Crystal	Symmetry	Functional	Result
BaPt5	P6/mmm	r²SCAN	volume 19.4 Å^3/atom
LaCo2Al9	P6/mmm	GGA-PBEsol	E_form -0.42 eV/atom